We ran LDA on a 2D sheet of Hf₃TiTe₈ and found that its work function is 5.01 eV.
We ran PBEsol on a 2D sheet of TiMoS₄ and found that its work function is 6.16 eV.
We ran r2SCAN on a 2D sheet of NbS₂ (niobium disulphide) and found that its work function is 6.23 eV.
We ran rev-vdW-DF2 on a 2D sheet of PdNb₂S₆ and found that its work function is 5.82 eV.